Calculated properties

solute Al atom at the [1-10] symmetric tilt CSL boundary Σ19(331) in FCC Cu, solute on the most highly compressed Cu site, 1.11 nm² of boundary per solute atom; DFT-r2SCAN (remark: this method missed its lab check); solute segregation energy, referenced to a substitutional site in bulk Cu (negative values favour segregation) 0.12 eV